Computed values

non-crystalline Fe72Ta8B20 (at.%) was studied in r2SCAN meta-GGA (remark: a learned potential made the glass), where its harmonic phonon specific heat at 500 K equals 0.414 kJ/(kg K) and its harmonic phonon specific heat at 600 K equals 0.421 kJ/(kg K).
C89Si11 glass (ρ = 3.020 g/cm³) was studied in r2SCAN+rVV10 (remark: a learned potential made the glass), where its harmonic phonon specific heat at 100 K equals 0.0991 kJ/(kg K), its harmonic phonon specific heat at 150 K equals 0.233 kJ/(kg K), its harmonic phonon specific heat at 200 K equals 0.387 kJ/(kg K), its harmonic phonon specific heat at 250 K equals 0.546 kJ/(kg K), its harmonic phonon specific heat at 300 K equals 0.697 kJ/(kg K) and its harmonic phonon specific heat at 400 K equals 0.957 kJ/(kg K).
As11Sb10Se79 glass (at.%) was studied in r2SCAN+rVV10 (remark: a learned potential made the glass), where its harmonic phonon specific heat at 500 K equals 0.296 kJ/(kg K) and its harmonic phonon specific heat at 600 K equals 0.298 kJ/(kg K).
(Ta2O5)0.311(Nb2O5)0.246(ZrO2)0.361(Y2O3)0.082 glass was studied in r2SCAN+rVV10 (remark: a learned potential made the glass), where its harmonic phonon specific heat at 100 K equals 0.159 kJ/(kg K), its harmonic phonon specific heat at 150 K equals 0.238 kJ/(kg K), its harmonic phonon specific heat at 200 K equals 0.298 kJ/(kg K), its harmonic phonon specific heat at 250 K equals 0.343 kJ/(kg K), its harmonic phonon specific heat at 300 K equals 0.377 kJ/(kg K) and its harmonic phonon specific heat at 400 K equals 0.421 kJ/(kg K).
Within r2SCAN+rVV10, (Ga2O3)0.351(SiO2)0.378(WO3)0.27 glass (remark: a learned potential made the glass; the cells have voids) is found to have a harmonic phonon specific heat at 100 K of 0.194 kJ/(kg K), a harmonic phonon specific heat at 150 K of 0.283 kJ/(kg K), a harmonic phonon specific heat at 200 K of 0.353 kJ/(kg K), a harmonic phonon specific heat at 250 K of 0.408 kJ/(kg K), a harmonic phonon specific heat at 300 K of 0.452 kJ/(kg K) and a harmonic phonon specific heat at 400 K of 0.514 kJ/(kg K).
(La2O3)0.242(TiO2)0.46(SiO2)0.298 glass was studied in r2SCAN+rVV10 (remark: a learned potential made the glass), where its harmonic phonon specific heat at 100 K equals 0.202 kJ/(kg K), its harmonic phonon specific heat at 150 K equals 0.299 kJ/(kg K), its harmonic phonon specific heat at 200 K equals 0.374 kJ/(kg K), its harmonic phonon specific heat at 250 K equals 0.430 kJ/(kg K), its harmonic phonon specific heat at 300 K equals 0.473 kJ/(kg K) and its harmonic phonon specific heat at 400 K equals 0.531 kJ/(kg K).
Within r2SCAN+rVV10, Ag21Sb7S72 glass (at.%) (remark: a learned potential made the glass) is found to have a harmonic phonon specific heat at 100 K of 0.277 kJ/(kg K), a harmonic phonon specific heat at 150 K of 0.342 kJ/(kg K), a harmonic phonon specific heat at 200 K of 0.380 kJ/(kg K), a harmonic phonon specific heat at 250 K of 0.403 kJ/(kg K), a harmonic phonon specific heat at 300 K of 0.418 kJ/(kg K) and a harmonic phonon specific heat at 400 K of 0.434 kJ/(kg K).
(In2O3)0.219(MgO)0.387(ZnO)0.323(Ga2O3)0.071 glass was studied in r2SCAN+rVV10 (remark: a learned potential made the glass), where its harmonic phonon specific heat at 500 K equals 0.559 kJ/(kg K) and its harmonic phonon specific heat at 600 K equals 0.575 kJ/(kg K).
Within r2SCAN+rVV10, Si95C5 glass (ρ = 2.349 g/cm³) (remark: a learned potential made the glass) is found to have a harmonic phonon specific heat at 100 K of 0.290 kJ/(kg K), a harmonic phonon specific heat at 150 K of 0.456 kJ/(kg K), a harmonic phonon specific heat at 200 K of 0.581 kJ/(kg K), a harmonic phonon specific heat at 250 K of 0.667 kJ/(kg K), a harmonic phonon specific heat at 300 K of 0.726 kJ/(kg K) and a harmonic phonon specific heat at 400 K of 0.797 kJ/(kg K).
amorphous Al2O3–Nb2O5 (56 mol% Al2O3, 44 mol% Nb2O5) was studied in r2SCAN+rVV10 (remark: a learned potential made the glass), where its harmonic phonon specific heat at 100 K equals 0.203 kJ/(kg K), its harmonic phonon specific heat at 150 K equals 0.329 kJ/(kg K), its harmonic phonon specific heat at 200 K equals 0.434 kJ/(kg K), its harmonic phonon specific heat at 250 K equals 0.517 kJ/(kg K), its harmonic phonon specific heat at 300 K equals 0.581 kJ/(kg K) and its harmonic phonon specific heat at 400 K equals 0.668 kJ/(kg K).
amorphous Ti74Nb20Bi6 oxide was studied in r2SCAN+rVV10 (remark: a learned potential made the glass), where its harmonic phonon specific heat at 100 K equals 0.212 kJ/(kg K), its harmonic phonon specific heat at 150 K equals 0.336 kJ/(kg K), its harmonic phonon specific heat at 200 K equals 0.435 kJ/(kg K), its harmonic phonon specific heat at 250 K equals 0.509 kJ/(kg K), its harmonic phonon specific heat at 300 K equals 0.564 kJ/(kg K) and its harmonic phonon specific heat at 400 K equals 0.635 kJ/(kg K).
(ZrO2)0.667(La2O3)0.235(BaO)0.099 glass was studied in r2SCAN+rVV10 (remark: a learned potential made the glass), where its harmonic phonon specific heat at 500 K equals 0.444 kJ/(kg K) and its harmonic phonon specific heat at 600 K equals 0.455 kJ/(kg K).
Within r2SCAN+rVV10, amorphous Sn62Ga26W12 oxide (remark: a learned potential made the glass) is found to have a harmonic phonon specific heat at 500 K of 0.452 kJ/(kg K) and a harmonic phonon specific heat at 600 K of 0.469 kJ/(kg K).
Ga22Ge15Se63 glass (at.%) was studied in r2SCAN+rVV10 (remark: a learned potential made the glass), where its harmonic phonon specific heat at 500 K equals 0.321 kJ/(kg K) and its harmonic phonon specific heat at 600 K equals 0.323 kJ/(kg K).
non-crystalline Zr55Zn40Co5 (at.%) was studied in r2SCAN meta-GGA (remark: a learned potential made the glass), where its harmonic phonon specific heat at 100 K equals 0.222 kJ/(kg K), its harmonic phonon specific heat at 150 K equals 0.266 kJ/(kg K), its harmonic phonon specific heat at 200 K equals 0.285 kJ/(kg K), its harmonic phonon specific heat at 250 K equals 0.295 kJ/(kg K), its harmonic phonon specific heat at 300 K equals 0.301 kJ/(kg K) and its harmonic phonon specific heat at 400 K equals 0.306 kJ/(kg K).
Ge12As15Te10Se63 glass (at.%) was studied in r2SCAN+rVV10 (remark: a learned potential made the glass), where its harmonic phonon specific heat at 500 K equals 0.297 kJ/(kg K) and its harmonic phonon specific heat at 600 K equals 0.299 kJ/(kg K).